Computed values

CaAl2PbO6 (P4/mmm), at 1.5 GPa
functional: r²SCAN
average volume per atom: 10.4 Å³ per atom

AgNaBeF4 (P63)
functional: r²SCAN
average electron effective mass: 0.63 m_0

Ba3MgSn4O12 (Pmm2)
functional: GGA-PBE
remark: doubtful: it includes the strain energy of another functional's geometry
E_f: -2.04 eV per atom

ordered CuIn0.75Al0.25O2 (P2/m)
functional: r²SCAN
average volume per atom: 12.8 Å³ per atom

bismuth sodium titanate (P4mm)
functional: GGA-PBE
average volume per atom: 13.3 Å³ per atom

ZrSi4CGe4 (Imm2)
functional: MACE-MPA-0 (machine-learned potential)
remark: without LO-TO splitting
highest optical phonon frequency at Γ: 479 cm-1

B20 MnSi (P213)
functional: PBE+D2
remark: doubtful: it includes the strain energy of another functional's geometry
E_f: -0.50 eV per atom
experiment: formation enthalpy = -60.2 kJ/mol

LiCdPO4 (I-4), under biaxial strain of -1.6% in the (110) plane
functional: GGA-PBE
remark: without LO-TO splitting
highest optical phonon frequency at Γ: 973 cm-1

KNaMgF4 (I4mm), under biaxial strain of -3.6% in the (001) plane
functional: PBE+rVV10L
average electron effective mass: 0.58 m_0

ZrSnSe3Te, two-dimensional (2D) nanosheet, isotropic in-plane strain of +1.5%
functional: r2SCAN+rVV10+SOC
remark: doubtful
E_vac − EF: 5.57 eV

VMoN2 (P-6m2), -1% biaxial strain in the (0001) plane
functional: GGA-PBE
DOS near EF (about ±0.2 eV): 0.500 states/eV per atom

In2TeP (Imma), at 8 GPa
functional: r2SCAN+D3(BJ)
distance from phosphorus to the furthest atom in its first coordination sphere: 2.652 Å
ΔV/V0: -15.16 %

Ni3AuInBi (P3m1)
functional: PET-OMat-S (machine-learned potential)
softest optical mode frequency at q = 0 (negative if unstable): 43.12 cm-1

4H-barium ruthenate, under biaxial strain of +2% in the (0001) plane
functional: GGA-PBEsol
calculated Eg: 0.00 eV

Si2CGe (P-4m2), -2% biaxial strain in the (001) plane
functional: GGA-PBE
average volume per atom: 15.0 Å³ per atom

TaCo2 (Fd-3m), +1% biaxial strain in the (111) plane
functional: r²SCAN
DOS near EF (about ±0.2 eV): 0.798 states/eV per atom
spin polarization near the Fermi level: 19.42 %
highest spin magnetic moment among all atomic sites: 1.484 Bohr magnetons